Calculated properties

With PBEsol on r2SCAN geometries, we obtain for the Fe_{W} defect in WC [P-6m2] a magnetic moment of Fe of 0 μB.

Calculations on Fe diffusion via vacancies in MoP [P-6m2] (on the Mo sublattice, in a pair with one Mo vacancy) with PBEsol on r2SCAN geometries yield a magnetic moment of Fe (at the transition state) of 1.11 μB.

Calculations on Fe diffusion via vacancies in Mo₃Si [Pm-3n] (on the Mo sublattice, in a pair with one Mo vacancy) with PBEsol on r2SCAN geometries yield a magnetic moment of Fe (in the lowest state) of 0.77 μB.

Calculations on Fe diffusion via vacancies in W [Pm-3n] (on the W sublattice, in a pair with one W vacancy) with optB86b-vdW on r2SCAN geometries yield a magnetic moment of Fe (at the transition state) of 1.41 μB.